Simulation summary

| Crystal | System | Theory | Remark | Result |
|---|---|---|---|---|
| As_Ga near the interface of Al2O3-capped, cation-terminated In0.5Ga0.5As(001) | interface 1, upper (001) surface of In0.5Ga0.5As, cation-terminated, adjoining Al2O3: site 6.5 Å within In0.5Ga0.5As, bonded to 4 As | HISS | one site in one model; the same calculation in HSE06 missed its lab check | +1/0 trap level above the In0.5Ga0.5As valence band edge 0.57 eV |
| missing arsenic atom near the interface of In0.5Al0.5As coherently grown on In0.5Ga0.5As(001) | 3.7 Å deep in In0.5Ga0.5As from interface 1, site coordinated by 2 Ga and 2 In | r²SCAN | one site in one model; one charge is only metastable; the defect moves or rebonds away from this site; not converged with the cell's size; the same calculation in HSE06 missed its lab check | -1/-3 trap level above the In0.5Ga0.5As valence band edge 0.82 eV; -2/-3 trap level above the In0.5Ga0.5As valence band edge 0.77 eV |